Calculated properties

3C-SiC (F-43m), Ir on Si's site, 3C polytype, charge 0, spin 1/2, about Cs symmetry | HSE (remark: probably depends on the cell's size) | net unpaired spin on all carbon atoms combined: 0.37 electrons | net unpaired spin on all iridium atoms combined: 0.26 electrons | net unpaired spin on all silicon atoms combined: 0.37 electrons